Simulation summary

## PtIr3 (11-20) [#166], 5.5 Å film
r²SCAN results
density of states within about 0.2 eV of the Fermi level: 1.531 states/eV per atom

## ordered Hf0.75Ti0.25Te2 [#166], two-dimensional crystal, 3 layers
vdW-DF3-opt2 results
remark: doubtful
density of states within about 0.2 eV of the Fermi level: 0.272 states/eV per atom

## ScCaSe2 (110) [#123], 11.2 Å film
optPBE-vdW results
remark: doubtful
density of states within about 0.2 eV of the Fermi level: 0.484 states/eV per atom

## RhBa2 [#164]
r²SCAN+SOC results
remark: doubtful
density of states within about 0.2 eV of the Fermi level: 0.612 states/eV per atom

## AlZnV4C2 (11-20) [#187], 5.8 Å film
HSE06 results
density of states within about 0.2 eV of the Fermi level: 0.421 states/eV per atom

## Zn3Cu2Nb [#123]
LDA results
density of states within about 0.2 eV of the Fermi level: 0.379 states/eV per atom

## Ni4Pt5, slab cut parallel to the (001) plane, about 8 Å thick ({210} on the underlying cubic axes), with Au for the outermost Ni
MVS results
density of states within about 0.2 eV of the Fermi level: 0.838 states/eV per atom
spin polarisation near the Fermi level: -60.61 %
largest spin moment on one atom: 0.882 μB

## Y6Bi5Te [C2/m], (010) surface, 19.8 Å film
LDA results
density of states within about 0.2 eV of the Fermi level: 0.352 states/eV per atom